1. MoSSe₃Te₂W₂ (P1), P1 order with 38% unlike pairs: HSE06+D3 energy relative to the Cm ordering with 42% unlike pairs -4.612 meV per atom
2. ordered Si₀.₇₅Ge₀.₂₅C (Cm), Cm order with 38% unlike pairs: HSE06 energy relative to the Cm ordering with 42% unlike pairs -2.489 meV per atom